First-principles data

P4/mmm MnPt (001)/Pm-3m SrTiO3 (100) stack | r2SCAN+rVV10 (remark: this method failed a lab check: work of separation) | interfacial work of separation 2.25 J/m^2